Calculated properties

[PBEsol] CdHgZn₂Se₄ (P4̄2m) (remark: without LO-TO splitting): highest zone-center phonon = 203 cm⁻¹
[PBEsol] YSH (P6̄m2), -0.8% isotropic strain within the (112̄0) plane: volume = 14.4 Å³ per atom